Simulation summary

PtCoBaP2 in I-4m2, with the lattice vectors of BaCoNiP2 by r2SCAN → average nearest-neighbour interatomic distance 2.490 Å, Pt-site bond length averaged over the 4 nearest neighbours 2.299 Å
AuSrAs in P63mc, with the lattice vectors of CaAuAs by PBEsol → average nearest-neighbour interatomic distance 2.752 Å, Sr-site bond length averaged over the 12 nearest neighbours 3.195 Å